Crystal & Symmetry & Case & Theory & Result \\
\hline
La4AuCl3 & I4/mmm & - & r2SCAN+rVV10 & atomic volume 26.5 Å^3/atom \\
Al$_{2}$Pd & #225 & H interstitial defect & DFT-r2SCAN & interstitial hydrogen binding energy -0.64 eV; partial atomic volume of a single added H atom 3.3 Å³; change in the cell's net magnetic moment due to a single hydrogen interstitial 0.00 μB \\